* isolated W(ads) on biaxially strained Cu(100) (ε = −3%, compressive): transition-state theory on PBEsol with r2SCAN+rVV10's prefactor (remark: not checked against measurements; the adatom is metastable, as it's lower once it enters or rearranges the surface; functionals disagree on its spin) single-path hopping rate in the most favourable direction at 25 °C 0.40 s⁻¹, single-path hopping rate in the most favourable direction at 100 °C 150 s⁻¹, single-path hopping rate in the most favourable direction at 250 °C 120000 s⁻¹, single-path hopping rate in the most favourable direction at 400 °C 5.2e+06 s⁻¹
* N adatom on Ru(101̄0): transition-state theory on r2SCAN+rVV10 with PBEsol's prefactor (remark: this method missed its lab check on barriers; the slab's magnetism may be an artefact) single-path hopping rate in the most favourable direction at 25 °C 84 s⁻¹, single-path hopping rate in the most favourable direction at 100 °C 14000 s⁻¹, single-path hopping rate in the most favourable direction at 250 °C 4.9e+06 s⁻¹, single-path hopping rate in the most favourable direction at 400 °C 1.3e+08 s⁻¹